DFT results

GdCoPb5 (space group P4/mmm, no. 123); PET-OMat-S (machine-learned potential); volume 27 Å³/atom
Au2SnSb (space group P4/mmm, no. 123), +0.8% [110] uniaxial strain; revTPSS; volume 23 Å³/atom
D03-ordered Fe3Al; LDA (remark: doubtful); volume 11 Å³/atom
KNbS3 (space group Amm2, no. 38), -2.4% [001] uniaxial strain; r2SCAN (remark: doubtful: it relaxed to a cell whose proportions differ from the given one's by over 8%); volume 24 Å³/atom